Task: estimate the r²SCAN result for intermetallic Li2MgAu3 in P-3m1.
Answer: net magnetization 0.00 μB per atom

Q: What does r²SCAN give for yttrium silicide (YSi3) in I4/mmm?
A: The net magnetization is 0.00 μB per atom.